| compound | space group | theory | density [g/cm³] | energy above competing phases [meV/atom] |
|---|---|---|---|---|
| La3TbO6 | R-3 | r²SCAN | 6.34 | 7 |